First-principles data

K₆Co₂O₅ (space group P4₂/mnm), (110) slab, CoO₂-terminated, with 4 K beneath and, on the other side, K-terminated, with K₆Co₂O₆ beneath by r2SCAN+U → average surface energy 0.36 J/m2, occupied surface-state level above the bulk VBM 0.24 eV, empty surface state depth below EC 0.70 eV, isotropic part of the mean tensile surface stress 0.5 N/m
Pd5As (space group C2/m), (11-1) surface, ending in half a plane of Pd over Pd by DFT (r2SCAN) → perpendicular relaxation of the outermost palladium atoms away from the slab's central plane -0.19 Å
perovskite YGaO₃ (space group Pnma), (100) slab, terminated by 2 O, with Y beneath, from the bulk band edges by hybrid DFT (HSE06) → ionization potential (IP) 7.74 eV
Ba2ZnAs2 (space group Ibam), (010) surface, ending in Ba over As by r2SCAN+rVV10 → perpendicular relaxation of the outermost barium atoms away from the slab's central plane -0.03 Å